Computed values

| Formula | System | Functional | Remark | Change in work function on coating [eV] |
|---|---|---|---|---|
| bare Cu(100) | ordered monolayer of the carboxylic acid C19H38O2 (R-COOH → RCOO* + ½ H2, R = octadecyl), 4.51 molecules per nm², 2 per cell | rev-vdW-DF2 | this kind of calculation missed its lab check; such changes were mostly too negative | -0.78 |